First-principles data

Q: What does SCAN+rVV10 give for the Nb-Ir-Co compound NbIr$_2$Co (space group P4/mmm, tetragonal)?
A: The heat of formation is -0.56 eV atom⁻¹.

Task: estimate the HSE06 result for the Ti-Rh compound Ti$_5$Rh$_3$ (space group Im$\bar{3}$m, cubic).
Answer: heat of formation -0.71 eV atom⁻¹